Computed values

TiN(100) (bare) versus OH-terminated a-SiO₂ at 4.1 per nm², initial uptake of (2,4-dimethylpentadienyl)(ethylcyclopentadienyl)ruthenium after the inhibitor aniline (100 Pa; a full layer wherever it stays), partial pressure of the precursor: 10 Pa by transition-state theory on optB88-vdW//r2SCAN+rVV10 (no better than guessing on published processes) (remark: r2SCAN+rVV10 missed its lab check on sticking probabilities; first steps on ideal surfaces, not a film's selectivity; one patch of a glass that a learned potential made; the slab has a lower form; this approach missed its lab check on selectivity; uptake on SiO2 is rough; uptake on TiN(100) is rough) => log10 of the uptake rate on TiN(100) over that on SiO2 (250 °C) -48.0, log10 of the uptake rate on TiN(100) over that on SiO2 (350 °C) -41.3